{"compound": "reactant complex of the gas-phase reaction Mo(cyclo[CH2CHCHCHCHCHCH])(CO)2 + Si(OH)2(OSiH3)2 → MoH(cyclo[CH2CHCHCHCHCHCH])(OSi(OH)(OSiH3)2)(CO)2", "system": "singlet; second reactant: a molecular model of a geminal silanol; surface modeled: silica", "method": "ωB97X-D3(BJ)", "MBO of the extra C–Si bond between the two reactants": 0.12, "Hirshfeld charge of the first reactant fragment [e]": 0.24}
{"compound": "reactant complex of the gas-phase reaction Ru(tmm)(CO)2 + HOSiH2OSiH2OH → RuH(OSiH2OSiH2OH)(tmm)(CO)2", "system": "singlet; second reactant: a molecular model of a pair of neighbouring silanols; surface modeled: silica; tmm: trimethylenemethane", "method": "ωB97X-D3(BJ)", "MBO of the extra C–Si bond between the two reactants": 0.15, "Hirshfeld charge of the first reactant fragment [e]": 0.14}
{"compound": "transition state of the gas-phase reaction Hf(CH3)2Cp2 + cyclo[OSiH2OSiH2OSiH2] → Hf(OSiH2OSiH2OSiH2(cyclo[CHCHCHCHCH]))(CH3)2Cp", "system": "singlet path; second reactant: a molecular model of a siloxane ring of three Si; surface modeled: silica", "method": "ωB97X-D3(BJ)", "remark": "another of the model's groups binds in the highest saddle, which may lie too low", "MBO of the extra C–Si bond between the two reactants": 0.31, "Hirshfeld charge of the first reactant fragment [e]": 0.02}
{"compound": "transition state of the gas-phase reaction Hf(CH3)2Cp2 + SiH(OSiH3)3 → HfH(CH3)2Cp + Si(OSiH3)3(cyclo[CHCHCHCHCH])", "system": "singlet path; second reactant: a molecular model of a hydride; surface modeled: silica", "method": "ωB97X-D3(BJ)", "remark": "another of the model's groups binds in the highest saddle, which may lie too low", "MBO of the extra C–Si bond between the two reactants": 0.22, "Hirshfeld charge of the first reactant fragment [e]": -0.01}